Crystal & Symmetry & Case & Functional & Remark & Result \\
\hline
tetragonal La$_2$Pd$_4$GaAl$_3$ & P-4m2, #115 & uniaxially strained by -1.2% along [001] & PBEsol & - & electronic density of states near the Fermi level (within about 0.2 eV) 0.657 states/eV per atom; strain energy 0.245 meV per atom; uniaxial stress σ (positive in tension) -0.521 GPa \\
rhombohedral Cs$_2$SrS$_2$O$_8$ & R-3m, #166 & - & HSE06 & - & calculated band gap 7.43 eV \\
Zr3Ir2RhIn3 & P-62m & - & PET-MAD-S 1.6 (machine-learned potential) & - & elastic modulus C$_{44}$ 82.91 GPa; VRH Poisson's ratio 0.326; v$_L$ (polycrystal) 4.459 km s⁻¹; transverse sound velocity v$_t$ of the polycrystalline aggregate 2.268 km s⁻¹; Debye temperature derived from elastic moduli 284.7 K \\
monoclinic Ag$_2$Cr$_2$SnS$_6$ & C2/m, #12 & C2/m ordered phase, 33% dissimilar pairs & PBEsol & doubtful: the cells may differ in a second way, such as a distortion that only some of them made, so their differences needn't come from the stated change & energy difference ΔE with respect to the C2/m arrangement having 67% dissimilar-atom pairs -5.007 meV per atom \\